First-principles data

crystal  system  method  remark  E(+4/+3) − EV in bixbyite In2O3 [eV]  E(+3/+2) − EV in bixbyite In2O3 [eV]
N on O's site with added H near the interface of amorphous Al2O3 on bixbyite In2O3(001)  2.5 Å into the bixbyite In2O3 from interface 1  HISS  one site in one model; a metastable level in HSE06; the passivant doesn't stay bonded at the defect; the same calculation in HSE06 missed its lab check  1.81  2.13